{"formula": "regular Si-O bond near the interface of SiO2 on Si0.75Ge0.25(001) strained to Si", "case": "0.6 Å into the Si0.75Ge0.25 from interface 1, total charge 0, reaction: Si-O + H2 → Si-H + H-O", "xc": "r2SCAN + transition-state theory with a kT/h prefactor", "remark": "one path at one site in one model; not checked against measurements", "decadic logarithm of the ZPVE-corrected rate constant of the reverse reaction in s⁻¹ at 125 °C": 7.1, "decadic logarithm of the ZPVE-corrected rate constant of the reverse reaction in s⁻¹ at 400 °C": 9.7}
{"formula": "O vacancy near the interface of a HfO₂ and SiO₂ bilayer on Si(001), HfO₂ outermost", "case": "0.7 Å into the amorphous SiO2 from interface 1, the upper (001) face of Si against SiO2, total charge 0, reaction: Si-Si + HF → Si-F + H-Si", "xc": "HSE06 + transition-state theory with a kT/h prefactor", "remark": "one path at one site in one model; an end point may not be fully relaxed; not checked against measurements", "decadic logarithm of the ZPVE-corrected rate constant of the reverse reaction in s⁻¹ at 125 °C": -21.5, "decadic logarithm of the ZPVE-corrected rate constant of the reverse reaction in s⁻¹ at 400 °C": -7.2}
{"formula": "an O vacancy near the interface of orthorhombic Hf0.5Zr0.5O2(100) on amorphous SiO2", "case": "5.0 Å into the amorphous SiO2 from interface 1, total charge 0, reaction: Si-Si + a free H atom → Si• + H-Si, or a bridge of H", "xc": "r2SCAN+rVV10 + transition-state theory with a kT/h prefactor", "remark": "one path at one site in one model; may include a change elsewhere in the stack; not checked against measurements", "decadic logarithm of the ZPVE-corrected rate constant of the reverse reaction in s⁻¹ at 125 °C": -3.8, "decadic logarithm of the ZPVE-corrected rate constant of the reverse reaction in s⁻¹ at 400 °C": 3.3}
{"formula": "a Si dangling bond (backed by three O) near the interface of SiO2 on the polar faces of 4H-SiC", "case": "4.6 Å into the amorphous SiO2 from interface 1, the Si face, (0001), of 4H-SiC against SiO2, total charge 0, reaction: Si• + HF → Si-F + H", "xc": "RPBE + transition-state theory with a kT/h prefactor", "remark": "one path at one site in one model; the released atom ends up bonded, not free; an end point may not be fully relaxed; more than one step, with one saddle converged; not checked against measurements", "decadic logarithm of the ZPVE-corrected rate constant of the reverse reaction in s⁻¹ at 125 °C": -29.7, "decadic logarithm of the ZPVE-corrected rate constant of the reverse reaction in s⁻¹ at 400 °C": -12.1}
{"formula": "non-defect Zn-O bond near the interface of a-InGaZn₄O₇ covered by a-Al₂O₃", "case": "0.2 Å into the amorphous Al2O3 from interface 1, total charge 0, reaction: among the atoms of Zn-O + HF, a step that breaks Zn-O, O-H, O-Al, Al-O, Al-O, Al-O, Al-O and F-H and forms Ga-O, O-Al, O-Al, O-Al, Al-O, Al-F, Al-O, Al-O, Al-O, Al-F, Al-O and O-H", "xc": "HSE06 + transition-state theory with a kT/h prefactor", "remark": "one path at one site in one model; a more direct path may be much lower; an end point may not be fully relaxed; may include a change elsewhere in the stack; more than one step, with one saddle converged; the products have a lower arrangement; not checked against measurements", "decadic logarithm of the ZPVE-corrected rate constant of the reverse reaction in s⁻¹ at 125 °C": 1.9, "decadic logarithm of the ZPVE-corrected rate constant of the reverse reaction in s⁻¹ at 400 °C": 6.6}
{"formula": "Ge dangling bond back-bonded to two Ge and one O near the GeO₂/Ge(001) interface", "case": "0.9 Å into the Ge from interface 1, total charge 0, reaction: Ge-H + H2O → Ge-OH + H2", "xc": "r2SCAN + transition-state theory with a kT/h prefactor", "remark": "one path at one site in one model; an end point may not be fully relaxed; more than one step, with one saddle converged; the products have a lower arrangement; not checked against measurements", "decadic logarithm of the ZPVE-corrected rate constant of the reverse reaction in s⁻¹ at 125 °C": 7.3, "decadic logarithm of the ZPVE-corrected rate constant of the reverse reaction in s⁻¹ at 400 °C": 9.8}
{"formula": "N-Ga3 dangling bond near the polar GaN/Si₃N₄ interfaces", "case": "0.9 Å into the GaN from interface 2, the N face, (000-1), of GaN against Si3N4, total charge 0, reaction: N• + H2 → N-H + H", "xc": "r2SCAN + transition-state theory with a kT/h prefactor", "remark": "one path at one site in one model; the released atom ends up bonded, not free; not checked against measurements", "decadic logarithm of the ZPVE-corrected rate constant of the reverse reaction in s⁻¹ at 125 °C": 1.0, "decadic logarithm of the ZPVE-corrected rate constant of the reverse reaction in s⁻¹ at 400 °C": 6.1}
{"formula": "silicon dangling bond with two N neighbors and one O neighbor, near the interface between Si(001) and Si₄O₅N₂", "case": "4.1 Å into the amorphous Si4O5N2 from interface 1, total charge 0, reaction: Si-H → bare Si + H on a nearby anion", "xc": "HISS + transition-state theory with a kT/h prefactor", "remark": "one path at one site in one model; an end point may not be fully relaxed; more than one step, with one saddle converged; not checked against measurements", "decadic logarithm of the ZPVE-corrected rate constant of the reverse reaction in s⁻¹ at 125 °C": -5.4, "decadic logarithm of the ZPVE-corrected rate constant of the reverse reaction in s⁻¹ at 400 °C": 2.3}
{"formula": "vacant O site near the boundary between non-crystalline Al₂O₃ and non-crystalline In₃GaZn₂O₈", "case": "0.4 Å into the amorphous Al2O3 from interface 2, total charge +1, reaction: H in the O vacancy → the vacancy + H on a nearby anion", "xc": "r2SCAN + transition-state theory with a kT/h prefactor", "remark": "one path at one site in one model; the products have a lower arrangement; not checked against measurements", "decadic logarithm of the ZPVE-corrected rate constant of the reverse reaction in s⁻¹ at 125 °C": 8.9, "decadic logarithm of the ZPVE-corrected rate constant of the reverse reaction in s⁻¹ at 400 °C": 10.8}
{"formula": "O vacancy near the interface of amorphous HfO₂ on monolayer WS₂", "case": "1.1 Å into the amorphous HfO2 from interface 1, total charge +2, reaction: H in the O vacancy + H on a nearby anion → the vacancy + H2", "xc": "HISS + transition-state theory with a kT/h prefactor", "remark": "one path at one site in one model; may include a change elsewhere in the stack; not checked against measurements", "decadic logarithm of the ZPVE-corrected rate constant of the reverse reaction in s⁻¹ at 125 °C": -2.3, "decadic logarithm of the ZPVE-corrected rate constant of the reverse reaction in s⁻¹ at 400 °C": 4.1}
{"formula": "near-interface regular oxygen atom, a-HfO₂ on a-InGaZn₄O₇", "case": "2.0 Å into the amorphous InGaZn4O7 from interface 2, total charge +1, reaction: O-H → H on another O, sought towards the channel's middle", "xc": "HSE06 + transition-state theory with a kT/h prefactor", "remark": "one path at one site in one model; not checked against measurements", "decadic logarithm of the ZPVE-corrected rate constant of the reverse reaction in s⁻¹ at 125 °C": -0.3, "decadic logarithm of the ZPVE-corrected rate constant of the reverse reaction in s⁻¹ at 400 °C": 5.3}
{"formula": "vacant O site near the boundary between non-crystalline HfO₂ and non-crystalline InGaZnO₄", "case": "0.5 Å into the amorphous InGaZnO4 from interface 2, total charge 0, reaction: the O vacancy + H2 → 2 H on its cations", "xc": "RPBE + transition-state theory with a kT/h prefactor", "remark": "one path at one site in one model; the H2 is bound to the site; not checked against measurements", "decadic logarithm of the ZPVE-corrected rate constant of the reverse reaction in s⁻¹ at 125 °C": 8.0, "decadic logarithm of the ZPVE-corrected rate constant of the reverse reaction in s⁻¹ at 400 °C": 10.2}
{"formula": "an N vacancy near the interface of Si3N4 on the polar faces of Al0.25Ga0.75N", "case": "3.9 Å into the Al0.25Ga0.75N from interface 1, the metal face, (0001), of Al0.25Ga0.75N against Si3N4, total charge +2, reaction: H in the N vacancy → the vacancy + H on a nearby anion", "xc": "r2SCAN + transition-state theory with a kT/h prefactor", "remark": "one path at one site in one model; the products have a lower arrangement; not checked against measurements", "decadic logarithm of the ZPVE-corrected rate constant of the reverse reaction in s⁻¹ at 125 °C": 5.4, "decadic logarithm of the ZPVE-corrected rate constant of the reverse reaction in s⁻¹ at 400 °C": 8.7}
{"formula": "vacant O site near the boundary between non-crystalline HfO₂ and non-crystalline In₃GaZn₂O₈", "case": "5.1 Å into the amorphous HfO2 from interface 1, total charge +2, reaction: H in the O vacancy + H on a nearby anion → the vacancy + H2", "xc": "HSE06 + transition-state theory with a kT/h prefactor", "remark": "one path at one site in one model; not checked against measurements", "decadic logarithm of the ZPVE-corrected rate constant of the reverse reaction in s⁻¹ at 125 °C": 6.9, "decadic logarithm of the ZPVE-corrected rate constant of the reverse reaction in s⁻¹ at 400 °C": 9.6}
{"formula": "N dangling bond (backed by two Si) near the interface of Si₃N₄ on Si(001)", "case": "3.1 Å into the amorphous Si3N4 from interface 1, total charge 0, reaction: N• + H2 → N-H + H", "xc": "HISS + transition-state theory with a kT/h prefactor", "remark": "one path at one site in one model; the products have a lower arrangement; not checked against measurements", "decadic logarithm of the ZPVE-corrected rate constant of the reverse reaction in s⁻¹ at 125 °C": 4.6, "decadic logarithm of the ZPVE-corrected rate constant of the reverse reaction in s⁻¹ at 400 °C": 8.2}
{"formula": "vacant oxygen site near the boundary between amorphous SiO₂ and the (010) face of β-phase Ga₂O₃", "case": "0.8 Å into the β-Ga2O3 from interface 1, total charge +1, reaction: H in the O vacancy → the vacancy + H on a nearby anion", "xc": "HSE06 + transition-state theory with a kT/h prefactor", "remark": "one path at one site in one model; may include a change elsewhere in the stack; the products have a lower arrangement; not checked against measurements", "decadic logarithm of the ZPVE-corrected rate constant of the reverse reaction in s⁻¹ at 125 °C": 1.8, "decadic logarithm of the ZPVE-corrected rate constant of the reverse reaction in s⁻¹ at 400 °C": 6.6}
{"formula": "near-interface regular oxygen atom, a-Al₂O₃ on a-InGa₃Zn₂O₈", "case": "4.0 Å into the amorphous InGa3Zn2O8 from interface 1, total charge +1, reaction: O-H → H on another O, sought towards the channel's middle", "xc": "r2SCAN + transition-state theory with a kT/h prefactor", "remark": "one path at one site in one model; the products have a lower arrangement; not checked against measurements", "decadic logarithm of the ZPVE-corrected rate constant of the reverse reaction in s⁻¹ at 125 °C": 7.6, "decadic logarithm of the ZPVE-corrected rate constant of the reverse reaction in s⁻¹ at 400 °C": 10.0}
{"formula": "V_N near the SiO₂/GaN(11̄00) interface", "case": "0.5 Å into the GaN from interface 1, total charge +1, reaction: the N vacancy + H2 → 2 H on its cations", "xc": "r2SCAN + transition-state theory with a kT/h prefactor", "remark": "one path at one site in one model; not checked against measurements", "decadic logarithm of the ZPVE-corrected rate constant of the reverse reaction in s⁻¹ at 125 °C": -10.7, "decadic logarithm of the ZPVE-corrected rate constant of the reverse reaction in s⁻¹ at 400 °C": -0.8}
{"formula": "regular Si-N bond near the interface of nitrided SiO2 on Si(001)", "case": "1.5 Å into the amorphous SiO2 from interface 1, total charge 0, reaction: Si-N + H2 → Si-H + H-N", "xc": "r2SCAN + transition-state theory with a kT/h prefactor", "remark": "one path at one site in one model; may include a change elsewhere in the stack; not checked against measurements", "decadic logarithm of the ZPVE-corrected rate constant of the reverse reaction in s⁻¹ at 125 °C": -7.7, "decadic logarithm of the ZPVE-corrected rate constant of the reverse reaction in s⁻¹ at 400 °C": 0.9}
{"formula": "V_O near the Al₂SiO₅/GaN(0001) interface", "case": "0.8 Å into the amorphous Al2SiO5 from interface 1, the Ga face, (0001), of GaN against Al2SiO5, total charge +1, reaction: H in the O vacancy → the vacancy + H on a nearby anion", "xc": "r2SCAN + transition-state theory with a kT/h prefactor", "remark": "one path at one site in one model; the products have a lower arrangement; not checked against measurements", "decadic logarithm of the ZPVE-corrected rate constant of the reverse reaction in s⁻¹ at 125 °C": 1.1, "decadic logarithm of the ZPVE-corrected rate constant of the reverse reaction in s⁻¹ at 400 °C": 6.2}
{"formula": "a regular Si-Si bond near the interface of SiO2 on relaxed Si0.25Ge0.75(001)", "case": "0.7 Å into the Si0.25Ge0.75 from interface 2, total charge +1, reaction: Si-H-Si → Si-Si + H on a nearby anion", "xc": "HISS + transition-state theory with a kT/h prefactor", "remark": "one path at one site in one model; the products have a lower arrangement; not checked against measurements", "decadic logarithm of the ZPVE-corrected rate constant of the reverse reaction in s⁻¹ at 125 °C": -5.1, "decadic logarithm of the ZPVE-corrected rate constant of the reverse reaction in s⁻¹ at 400 °C": 2.5}
{"formula": "host O atom near the interface of a-SiO₂ on a-InGaZnO₄ (model 2)", "case": "2.1 Å into the amorphous InGaZnO4 from interface 2, total charge +1, reaction: O-H → H on another O, sought towards the channel's middle", "xc": "r2SCAN + transition-state theory with a kT/h prefactor", "remark": "one path at one site in one model; an end point may not be fully relaxed; not checked against measurements", "decadic logarithm of the ZPVE-corrected rate constant of the reverse reaction in s⁻¹ at 125 °C": -5.7, "decadic logarithm of the ZPVE-corrected rate constant of the reverse reaction in s⁻¹ at 400 °C": 2.1}
{"formula": "near-interface regular oxygen atom, a-HfO₂ on a-In₂O₃", "case": "2.6 Å into the amorphous In2O3 from interface 2, total charge +1, reaction: O-H → H on another O, sought towards the channel's middle", "xc": "HISS + transition-state theory with a kT/h prefactor", "remark": "one path at one site in one model; an end point may not be fully relaxed; may include a change elsewhere in the stack; the end differs between HSE06 and r2SCAN; not checked against measurements", "decadic logarithm of the ZPVE-corrected rate constant of the reverse reaction in s⁻¹ at 125 °C": 5.0, "decadic logarithm of the ZPVE-corrected rate constant of the reverse reaction in s⁻¹ at 400 °C": 8.4}
{"formula": "Si-centred dangling bond with mixed Si₂Ge back-bonding in HfO₂/SiO₂/Si₀.₅Ge₀.₅(001) strained to Si", "case": "0.6 Å into the Si0.5Ge0.5 from interface 4, the lower (001) face of Si0.5Ge0.5 against SiO2, total charge 0, reaction: Si• + H2 → Si-H + H", "xc": "r2SCAN + transition-state theory with a kT/h prefactor", "remark": "one path at one site in one model; the released atom ends up bonded, not free; the products have a lower arrangement; the same calculation in HSE06 missed its lab check", "decadic logarithm of the ZPVE-corrected rate constant of the reverse reaction in s⁻¹ at 125 °C": 5.1, "decadic logarithm of the ZPVE-corrected rate constant of the reverse reaction in s⁻¹ at 400 °C": 8.5}
{"formula": "a Ga dangling bond (backed by two As and one O) near the interface of Al2O3 on Ga-terminated GaAs(001)", "case": "0.5 Å into the GaAs from interface 2, the lower cation-terminated (001) face of GaAs against Al2O3, total charge 0, reaction: Ga• + HF → Ga-F + H", "xc": "HISS + transition-state theory with a kT/h prefactor", "remark": "one path at one site in one model; the released atom ends up bonded, not free; not checked against measurements", "decadic logarithm of the ZPVE-corrected rate constant of the reverse reaction in s⁻¹ at 125 °C": -4.5, "decadic logarithm of the ZPVE-corrected rate constant of the reverse reaction in s⁻¹ at 400 °C": 2.9}
{"formula": "vacant O site near the boundary between non-crystalline ZrO₂ and non-crystalline SiO₂", "case": "0.3 Å into the amorphous ZrO2 from interface 1, total charge 0, reaction: the O vacancy + H2 → 2 H on its cations", "xc": "HSE06 + transition-state theory with a kT/h prefactor", "remark": "one path at one site in one model; the H2 is bound to the site; not checked against measurements", "decadic logarithm of the ZPVE-corrected rate constant of the reverse reaction in s⁻¹ at 125 °C": -2.8, "decadic logarithm of the ZPVE-corrected rate constant of the reverse reaction in s⁻¹ at 400 °C": 3.9}
{"formula": "an O vacancy near the interface of amorphous Al2O3 on ZnO(11-20)", "case": "5.3 Å into the amorphous Al2O3 from interface 1, total charge +1, reaction: H in the O vacancy → the vacancy + H on a nearby anion", "xc": "r2SCAN + transition-state theory with a kT/h prefactor", "remark": "one path at one site in one model; the products have a lower arrangement; not checked against measurements", "decadic logarithm of the ZPVE-corrected rate constant of the reverse reaction in s⁻¹ at 125 °C": 0.2, "decadic logarithm of the ZPVE-corrected rate constant of the reverse reaction in s⁻¹ at 400 °C": 5.6}
{"formula": "interfacial Ge dangling bond (Si₂Ge back-bonds) at SiO₂ on unstrained Si₀.₅Ge₀.₅(001)", "case": "0.9 Å into the Si0.5Ge0.5 from interface 1, total charge 0, reaction: Ge• + HF → Ge-F + H", "xc": "HISS + transition-state theory with a kT/h prefactor", "remark": "one path at one site in one model; the released atom ends up bonded, not free; the products have a lower arrangement; not checked against measurements", "decadic logarithm of the ZPVE-corrected rate constant of the reverse reaction in s⁻¹ at 125 °C": 0.9, "decadic logarithm of the ZPVE-corrected rate constant of the reverse reaction in s⁻¹ at 400 °C": 6.0}
{"formula": "regular Si-O bond near the interface of HfO2/SiO2 on Si0.75Ge0.25(001) strained to Si", "case": "0.5 Å into the amorphous SiO2 from interface 1, the upper (001) face of Si0.75Ge0.25 against SiO2, total charge 0, reaction: Si-O + H2O → Si-OH + H-O", "xc": "HISS + transition-state theory with a kT/h prefactor", "remark": "one path at one site in one model; may include a change elsewhere in the stack; the end differs between HSE06 and r2SCAN; not checked against measurements", "decadic logarithm of the ZPVE-corrected rate constant of the reverse reaction in s⁻¹ at 125 °C": -0.7, "decadic logarithm of the ZPVE-corrected rate constant of the reverse reaction in s⁻¹ at 400 °C": 5.1}
{"formula": "vacant O site near the boundary between non-crystalline HfO₂ and non-crystalline InGa₃Zn₂O₈", "case": "1.0 Å into the amorphous HfO2 from interface 1, total charge +1, reaction: H in the O vacancy → the vacancy + H on a nearby anion", "xc": "HSE06 + transition-state theory with a kT/h prefactor", "remark": "one path at one site in one model; the products have a lower arrangement; not checked against measurements", "decadic logarithm of the ZPVE-corrected rate constant of the reverse reaction in s⁻¹ at 125 °C": 7.1, "decadic logarithm of the ZPVE-corrected rate constant of the reverse reaction in s⁻¹ at 400 °C": 9.7}
{"formula": "V_O near the a-Al₂O₃/bixbyite-In₂O₃(001) interface", "case": "1.1 Å into the amorphous Al2O3 from interface 2, total charge +1, reaction: H in the O vacancy → the vacancy + H on a nearby anion", "xc": "HSE06 + transition-state theory with a kT/h prefactor", "remark": "one path at one site in one model; an end point may not be fully relaxed; more than one step, with one saddle converged; the products have a lower arrangement; not checked against measurements", "decadic logarithm of the ZPVE-corrected rate constant of the reverse reaction in s⁻¹ at 125 °C": 1.7, "decadic logarithm of the ZPVE-corrected rate constant of the reverse reaction in s⁻¹ at 400 °C": 6.5}
{"formula": "non-defect Hf-O bond near the interface of a-Al₂O₃ covered by a-HfO₂", "case": "1.3 Å into the amorphous HfO2 from interface 1, total charge 0, reaction: Hf-O + H2 → Hf-H + H-O", "xc": "RPBE + transition-state theory with a kT/h prefactor", "remark": "one path at one site in one model; the bonds that change differ from those named; not checked against measurements", "decadic logarithm of the ZPVE-corrected rate constant of the reverse reaction in s⁻¹ at 125 °C": 5.7, "decadic logarithm of the ZPVE-corrected rate constant of the reverse reaction in s⁻¹ at 400 °C": 8.9}